DFT results

## Si2Cl6* dissociation to SiCl2SiCl3* + Cl* on the (111) face of Si-terminated CoSi2 carrying 3.4 acetylacetonate per nm², 1.49 nm² cell, acac: acetylacetonate
rev-vdW-DF2 results
remark: this method missed its lab check on clean surfaces' barriers; the surface itself rearranges; the layer rearranges into a lower form than its reference; the layer has a lower arrangement that the search missed; counts from the reactant's rearranged layer; the top may be too high, as its layer is in a higher form than the reactant's; the barrier may be too low, as DFT didn't follow the whole path
reaction barrier measured from the adsorbed reactant: 1.01 eV

## monoclinic HfO2 (space group P21/c), S on O's site next to Si on Hf's site, charge -1, spin 1/2, on the O site with 4 Hf at a mean 2.20 Å, about C1 symmetry, nucleus: O with 4 Hf at 2.13 to 2.34 Å, 5.01 Å from the atom with the most spin
r2SCAN on HSE06 geometries results
remark: this charge is never the stable one; in a test radical the isotropic part was over 25% off the all-electron value
isotropic part of the ¹⁷O hyperfine tensor: -8.41 MHz
axial component of the ¹⁷O hyperfine tensor, (A∥ − A_iso)/2: -1.73 MHz

## diamond cubic Si (space group Fd-3m), C on Si's site next to Te on Si's site, net spin 1 μB at charge +1 and 0 μB at charge 0
DD-r2SCAN results
configuration coordinate displacement ΔQ for the +1/0 transition: 0.87 amu^½ Å
maximum atomic displacement between charge states +1 and 0: 0.08 Å

## α-cristobalite SiO2(101) surface with 4.9 single silanol groups per nm², O atom (in C7H9O3Ru; bonded to 2 O) of the adsorbed product of the step O-Ru(EtCp)* + O3 → O-Ru(EtCpO3)* (earlier: Ru(EtCp)(dmpd) binds at O-H and loses dmpd as Hdmpd; dmpd = 2,4-dimethylpentadienyl), areal coverage of 0.61 per square nanometer
r2SCAN on r2SCAN+rVV10 geometries results
remark: the product may have lower forms; less sure, as electrons probably drifted into a level that the hole pulls down
Bader charge on O in the core-hole state, including the charge of the hole: 0.03 e
adsorbate's uptake of Bader electrons in response to core ionisation (overstates the charge transfer): 0.14

## bulk diffusion of Zr in Rh
DFT-r2SCAN results
remark: this method missed its lab check
migration barrier of the Zr_Rh–V_Rh complex: 1.81 eV

## 4H-silicon carbide, Mg–O defect pair (Mg(Si)–O(i)), lowest-energy structure taken separately for each charge
DFT-HSE06 results
remark: not checked against measurements
E(-1/-2) - E_VBM: 2.39 eV
pressure coefficient of the (-1/-2) transition level relative to the valence band maximum: 4 meV/GPa
pressure coefficient of EC − ε(-1/-2): -2 meV/GPa

## cubic yttrium oxide (space group Ia-3), F–Hf defect pair (F(O)–Hf(Y)), charge -1, spin 1/2, on the Y site with 6 O at a mean 2.28 Å, about C1 symmetry, nucleus: O with 4 Y at 2.23 to 2.28 Å, 4.06 Å from the atom with the most spin
DFT-HSE06 results
smallest-magnitude principal value of the ¹⁷O hyperfine tensor: -10.6 MHz
oxygen-17 hyperfine interaction tensor eigenvalue with the middle absolute value: -10.9 MHz
oxygen-17 hyperfine interaction tensor eigenvalue farthest from zero: -20.6 MHz
core correction A1c to the ¹⁷O Fermi-contact hyperfine coupling: 2.08 MHz

## surface reaction CH3OH_ads → CH2OH_ads + H_ads on Ti5Si3(0001), Si/Ti termination
optB88-vdW//rev-vdW-DF2 results
remark: not checked against measurements; the program warned about an electronic state
reaction energy at infinite separation of the adsorbed species: -1.67 eV

## AlH3(N(CH3)3) adsorbed on Al-terminated Al3Ta(110) precovered with 8.6 CH3O per nm², in-plane cell area 1.4 nm²
RPBE//rev-vdW-DF2 results
remark: the same calculation in rev-vdW-DF2 missed its lab check on clean surfaces; an adsorbed state may be short-lived; it may split as it lands; the layer has a lower arrangement that the search missed; it binds differently on the clean surface
E_ads − E_ads(clean surface), positive if weaker: 0.93 eV

## Cu on a Si site at the Si-terminated NiSi2(111)/N-terminated TiN(111) coincidence interface, 1 solute per 0.88 nm², 7:12 surface unit cell match, twist angle 10.9°, TiN strain -2.8% and -2.8%
DFT-r2SCAN results
remark: not checked against measurements; an idealized interface, with no sites tried inside the TiN; the conductor would break within itself first; the fracture surfaces are metastable
free-surface segregation energy from a substitutional site in bulk NiSi2 (negative if bound), solute on the NiSi2 fracture surface: 0.18 eV

## O2* → 2 O* on Hf/N-terminated HfN(100)
r2SCAN+rVV10//rev-vdW-DF2 results
remark: not checked against measurements
reaction energy at infinite separation of the adsorbed species: -3.36 eV

## gas-phase abstraction Cu(hfac)(vtms) + OH → Cu(Si(CH2)(CH3)2(CHCH2))(hfac) + H2O, hfac: hexafluoroacetylacetonate, vtms: vinyltrimethylsilane, SiC5H12
transition-state theory with Eckart tunneling on PBE0-D3(BJ)//ωB97X-D3(BJ) results
remark: not checked against measurements; overstated, as the saddle lies below the reactants
log₁₀[k∞(100 °C)/(cm³ molec⁻¹ s⁻¹)]: -9.5
log₁₀[k∞(200 °C)/(cm³ molec⁻¹ s⁻¹)]: -10.2
log₁₀[k∞(300 °C)/(cm³ molec⁻¹ s⁻¹)]: -10.8
log₁₀[k∞(400 °C)/(cm³ molec⁻¹ s⁻¹)]: -11.2